Calculated properties

- SnAlMo3Nb3(3-1-21) (R3): DFT (r2SCAN) surface energy 2.48 J/m²
- stannite HgCu2GeTe4 (I-42m): r2SCANh calculated band gap 0.37 eV
- AuBaAs (P6_3/mmc): DFT (r2SCAN) density 8.22 g/cm³, energy above competing phases -148 meV/atom, cohesive energy 3.85 eV/atom, states at Fermi level 0.04 per eV per atom
- Be7Mg8GeTe16 (I-4): HSEsol formation energy -0.66 eV per atom
- InGd3O6 (R-3): DFT (r2SCAN) bulk modulus 147 GPa
- CdAl4Sb4S (R3m): an optimally tuned hybrid (PBE-based, with a spin-orbit correction) calculated excess of the least direct gap over the band gap, by the optimally tuned hybrid 0.00 eV
- IrYNaO4 (Pnma): DFT (r2SCAN) volume 11.9 Å³ per atom
- SnCdCu2Se2S2 (C2), C interstitial defect (C_i): r2SCAN, against HSE06's band edges defect's donor level, below the conduction-band bottom 0.71 eV, defect's deepest level, from the nearer band edge 0.15 eV